{"formula": "Cs2HBr", "sg": "R-3m", "xc": "G0W0@r2SCAN", "calculated excess of the least direct gap over the band gap by G0W0, before the exciton [eV]": 0.14}
{"formula": "ordered LuCuSe1.5S0.5", "sg": "P2_1", "xc": "DFT-r2SCAN", "volume [Å³ per atom]": 20}